Simulation summary

r2SCAN+rVV10 run on hexagonal perovskite Ba5O15Ta4 finished: ΔEf = -3.4 eV atom⁻¹
HSE06 hybrid DFT run on Tl2GeS3 (space group P-1) finished: ΔEf = -0.5 eV atom⁻¹
r2SCAN meta-GGA run on Hf12O32OsSn3 (space group C2) finished: ΔEf = -3.2 eV atom⁻¹
r2SCAN+rVV10 run on BeHgSe2 (space group I-42d) finished: G = 29 GPa, Young's modulus of elasticity = 76 GPa